First-principles data

According to binary-encounter-Bethe (BEB) theory on Hartree-Fock orbitals with an ωB97M-V threshold, gaseous MoBr(CO)3 (name: bromotricarbonylmolybdenum) (remark: not checked against measurements; Hartree-Fock's electronic state may differ from DFT's) has a peak total electron-impact ionization cross section of 15.7 Å² and an electron energy at the peak of the ionization cross section of 82 eV.
According to binary-encounter-Bethe (BEB) theory on Hartree-Fock orbitals with an ωB97M-V threshold, gaseous MoOFCl (name: chlorofluorooxomolybdenum) (remark: not checked against measurements; Hartree-Fock's electronic state may differ from DFT's) has a peak total electron-impact ionization cross section of 8.86 Å² and an electron energy at the peak of the ionization cross section of 90 eV.
At the binary-encounter-Bethe (BEB) theory on Hartree-Fock orbitals with an ωB97M-V threshold level, gaseous Ir(MeCp)(C2H4) (name: (ethylene)(methylcyclopentadienyl)iridium) (remark: not checked against measurements; Hartree-Fock's electronic state may differ from DFT's) shows a peak total electron-impact ionization cross section of 25.1 Å² and an electron energy at the peak of the ionization cross section of 73 eV.
At the binary-encounter-Bethe (BEB) theory on Hartree-Fock orbitals with an ωB97M-V threshold level, gaseous CH2C≡CH (name: propargyl radical) shows a peak total electron-impact ionization cross section of 6.65 Å².
At the binary-encounter-Bethe (BEB) theory on Hartree-Fock orbitals with an ωB97M-V threshold level, gaseous BH2(NH3) (name: amminedihydridoboron) (remark: not checked against measurements) shows a peak total electron-impact ionization cross section of 6.67 Å² and an electron energy at the peak of the ionization cross section of 62 eV.
At the binary-encounter-Bethe (BEB) theory on Hartree-Fock orbitals with an ωB97M-V threshold level, gaseous GeH(GeH3) (name: (germyl)hydridogermanium) (remark: not checked against measurements) shows a peak total electron-impact ionization cross section of 9.45 Å² and an electron energy at the peak of the ionization cross section of 52 eV.
According to binary-encounter-Bethe (BEB) theory on Hartree-Fock orbitals with an ωB97M-V threshold, gaseous GaHEt2 (name: diethylhydridogallium) (remark: not checked against measurements) has a peak total electron-impact ionization cross section of 14.8 Å² and an electron energy at the peak of the ionization cross section of 73 eV.
According to binary-encounter-Bethe (BEB) theory on Hartree-Fock orbitals with an ωB97M-V threshold, gaseous Ru(C2H4)(CO)2 (name: dicarbonyl(ethylene)ruthenium) (remark: not checked against measurements; Hartree-Fock's electronic state may differ from DFT's) has a peak total electron-impact ionization cross section of 15.9 Å² and an electron energy at the peak of the ionization cross section of 82 eV.